Simulation summary

## tetragonal HfCs2Br5I in #107
PET-OMat-S+D3(BJ) (machine-learned potential) results
compression modulus: 12 GPa

## AsSeCl in P3m1
HSE06+D3(BJ) results
compression modulus: 35 GPa

## orthorhombic CoFeCuSrF8 in #35
PET-OMat-S (machine-learned potential) results
compression modulus: 67 GPa

## tetragonal ordered Zr2Ta0.5Nb0.5Si2 in #83
GGA-PBEsol results
compression modulus: 165 GPa

## SrCo2Ga2 in P4/nmm
GGA-PBEsol results
compression modulus: 95 GPa

## cubic Mg2GeO4 in #227
r²SCAN results
compression modulus: 182 GPa
observed: bulk modulus = 179 GPa (spinel, single crystal, 298 K, adiabatic)

## Sr5Ga2 in C2/c
GGA-PBEsol results
compression modulus: 19 GPa

## rhombohedral Al5NiCo2 in #166
GGA-PBEsol results
compression modulus: 116 GPa

## monoclinic AgLa2Si2 in #12
PET-OMAD-S (machine-learned potential) results
compression modulus: 67 GPa

## trigonal Zn2PtY3 in #164
GGA-PBEsol results
compression modulus: 85 GPa

## monoclinic InPt2SrSb in #11
GGA-PBEsol results
compression modulus: 98 GPa

## monoclinic ScLa3I4Br4 in #8
r2SCAN+D3(BJ) results
compression modulus: 15 GPa

## HfNb3C2N2 in Cm
PET-MAD-S 1.6 (machine-learned potential) results
compression modulus: 259 GPa

## LaPt4Ni in P6/mmm
r²SCAN results
compression modulus: 189 GPa

## TiIrP in P-62m
PET-OMat-S (machine-learned potential) results
compression modulus: 215 GPa

## trigonal Y3As2Bi in #164
GGA-PBEsol results
compression modulus: 75 GPa

## monoclinic ZnMg2Cd3Se5Te in #8
PET-MAD-S 1.6+D3(BJ) (machine-learned potential) results
compression modulus: 49 GPa

## hexagonal Al3Pd2PtZr3 in #189
GGA-PBEsol results
compression modulus: 152 GPa

## tetragonal ordered CdS0.5Te0.5 in #122
PET-OMat-S+D3(BJ) (machine-learned potential) results
compression modulus: 47 GPa

## Mn4FePtNi4 in P4/m
GGA-PBEsol results
compression modulus: 174 GPa

## monoclinic Al4Sc4GaYN10 in #5
PET-MAD-S 1.6+D3(BJ) (machine-learned potential) results
compression modulus: 216 GPa

## Ba2Ir2AlIn7 in P2/m
PET-OMat-S (machine-learned potential) results
compression modulus: 49 GPa

## orthorhombic In2Te5 in #36
PET-OMAD-S+D3(BJ) (machine-learned potential) results
compression modulus: 31 GPa

## monoclinic ordered Mg2Si0.75Ge0.25O4 in #6
rigid-ion Morse (force field) results
compression modulus: 120 GPa